SiO2 on 4H-SiC(1-100), C atom (bonded to 4 Si at 1.86 to 1.95 Å; 3.1 Å from the defect's centre; 3.7 Å into the 4H-SiC from the interface) at a C vacancy (charge +2; 5.6 Å into the 4H-SiC from the interface) in a stack by DFT-HSE06 (remark: one small model of the interface) -> ground-state IAO charge of C -1.04 e
SiO2/Si(001), added C atom (bonded to 3 H at 1.09 Å and 1 Si at 1.83 Å; 2.7 Å into the amorphous SiO2 from the interface) at a Si dangling bond (backed by three O) with added CH3 (charge 0; 2.8 Å into the amorphous SiO2 from the interface) in a stack by DFT-HSE06 (remark: one small model of the interface) -> ground-state IAO charge of C -0.88 e